Q: What does N12-SX give for TaNbMo2P4 (P3m1)?
A: The mean density of states in a window of roughly ±0.4 eV centred on EF is 0.312 states/eV per atom.

Task: estimate the r2SCAN result for a neutral O interstitial in La2AsSe (R-3m) (28-atom cell).
Answer: mean density of states in a window of roughly ±0.4 eV centred on EF 0.337 states/eV per atom

Q: What does r2SCAN+rVV10 give for a neutral Y-on-Al antisite (11-fold site) in YRhAl5 (P4/mmm) (56-atom cell) (remark: doubtful)?
A: The mean density of states in a window of roughly ±0.4 eV centred on EF is 0.255 states/eV per atom.

Q: What does HSE12s give for a neutral Te self-interstitial in Sc3Te4 (Pbam, orthorhombic) (28 atoms/cell)?
A: The mean density of states in a window of roughly ±0.4 eV centred on EF is 0.198 states/eV per atom.

Task: estimate the r2SCAN result for S substituting for P in Ca5SbP2 (Fmmm) (1 in 8).
Answer: mean density of states in a window of roughly ±0.4 eV centred on EF 0.272 states/eV per atom

Q: What does optB88-vdW give for a neutral H interstitial in TaNbN (P-3m1) (24-atom cell)?
A: The mean density of states in a window of roughly ±0.4 eV centred on EF is 0.436 states/eV per atom.

Q: What does r2SCAN give for Sr3Al11 (C2/m)?
A: The mean density of states in a window of roughly ±0.4 eV centred on EF is 0.355 states/eV per atom.

Q: What does WC give for GaZnTiHf (I-4m2, tetragonal)?
A: The mean density of states in a window of roughly ±0.4 eV centred on EF is 0.782 states/eV per atom.